| formula | symmetry | method | energy of formation [eV per atom] |
|---|---|---|---|
| BiTl$_2$CsF$_6$ | R3, #146 | r2SCAN+rVV10 | -2.40 |
| BeGePAs | I2$_1$2$_1$2$_1$, #24 | PET-OMat-S (machine-learned potential) | -0.23 |